DFT results

Task: estimate the r2SCAN on HSE06 geometries result for a germanium–zinc defect pair (GeAl–ZnAl) in wurtzite aluminum nitride (#186) (charge +1, spin 1/2, about C1 symmetry, nucleus: Ge with 4 N at 1.83 to 1.88 Å, part of the defect, 3.76 Å from the atom with the most spin) (remark: the isotropic part lacks core polarization).
Answer: isotropic ⁷³Ge hyperfine constant 0.94 MHz and ⁷³Ge axial hyperfine parameter b (defined by A∥ = a + 2b) -0.05 MHz

Q: What does r2SCAN on HSE06 geometries give for a carbon–nitrogen defect pair (CGe–NGe) in alpha-germanium (at the measured lattice, charge 0, spin 1/2, about C3v symmetry, nucleus: Ge with 4 Ge at 2.45 Å, 7.51 Å from the atom with the most spin, mean of 3 alike) (remark: the isotropic part lacks core polarization)?
A: The isotropic ⁷³Ge hyperfine constant is -1.65 MHz and the ⁷³Ge axial hyperfine parameter b (defined by A∥ = a + 2b) is -0.46 MHz.

Q: What does DFT-HSE06 give for a germanium–manganese defect pair (GeGa–MnGa) in wurtzite gallium nitride (charge +1, spin 2, about C1 symmetry, nucleus: Ge with 4 N at 1.85 to 1.89 Å, part of the defect, 3.24 Å from the atom with the most spin) (remark: the isotropic part lacks core polarization)?
A: The isotropic ⁷³Ge hyperfine constant is -1.84 MHz and the ⁷³Ge axial hyperfine parameter b (defined by A∥ = a + 2b) is -0.11 MHz.

Task: estimate the PBEsol on HSE06 geometries result for a zinc dopant on a germanium site (ZnGe) in rutile germania (#136) (charge -1, spin 1/2, about D2h symmetry, nucleus: Ge with 6 O at 1.87 to 1.91 Å, 5.32 Å from the atom with the most spin, mean of 4 alike) (remark: not a gapped ground state in this method; the isotropic part lacks core polarization).
Answer: isotropic ⁷³Ge hyperfine constant 0.79 MHz and ⁷³Ge axial hyperfine parameter b (defined by A∥ = a + 2b) -0.02 MHz